Crystal & Space group & Case & Method & Remark & Average Fermi velocity [10⁵ m/s] \\
\hline
PdTe2 & P-3m1 & at 1 GPa & MS2 & doubtful & 6.313 \\
Li$_{3}$Ga & Fm$\bar{3}$m & - & PW91 & doubtful & 8.059 \\
ordered SnS$_{0.5}$Te$_{0.5}$ & Pm & lattice parameters set to Ge$_{2}$STe values & r²SCAN+SOC & doubtful & 4.826 \\
AgCuAu & I4mm & - & PW91 & doubtful & 10.54 \\
NiSc & Pm$\bar{3}$m & +1.5% isotropic strain within the (001) plane & WC & - & 5.956 \\
barium monosilicide (BaSi) & Cmcm & - & LDA & doubtful & 2.723 \\
MoZrN$_{2}$ & P$\bar{6}$m2 & lattice parameters set to HfZrN$_{2}$ values & r²SCAN+SOC & doubtful & 3.037 \\
aluminium (Al) & Fm$\bar{3}$m & - & PBE & doubtful & 14.98 \\